DFT results

1. hcp Ru (11-24)[1-100] symmetric tilt grain boundary containing Mo, substituting on the most compressed Ru site, one solute atom per 0.65 nm²: DFT (r2SCAN) (remark: this method missed its lab check) impurity segregation energy with respect to the substitutional position in bulk Ru (negative = attractive) -0.06 eV